First-principles data

[r²SCAN+rVV10] (011)-oriented Ba3SiO surface (Pnma) (remark: from the mean of two faces 0.5 eV apart): semilocal ionisation energy = 2.52 eV, semilocal electron affinity = 2.10 eV
[r2SCAN] Pt6Cu5In (P2/m): shear modulus = 63 GPa, Young's modulus = 170 GPa
[r2SCAN] NiCu3 (Pm-3m), (111) surface: adsorption energy of whole H2O in r2SCAN = -0.44 eV
[HSE06] ZrTi2O6 (C2/m): calculated least direct gap = 4.88 eV, calculated band gap with spin-orbit coupling = 4.67 eV, density = 4.56 g/cm³, energy above competing phases = 53 meV/atom [lab value: ZrTi2O6 (srilankite, Pbcn): density 4.77 g/cm³]
[r²SCAN for the defects, against the other code's G0W0 band edges] Mg2CdO3 (P-3m1): p-type doping limit above G0W0's valence-band top = 1.12 eV, n-type doping limit below G0W0's conduction-band bottom = 0.59 eV
[r2SCAN] BiMgS2Br (C2/m): net magnetic moment = 0.00 μB per atom
[r2SCAN] PdSnSe (P2_13): shear modulus = 42 GPa, Young's modulus = 110 GPa
[r2SCAN] CaYIO6 (P-31c): volume = 14.0 Å³ per atom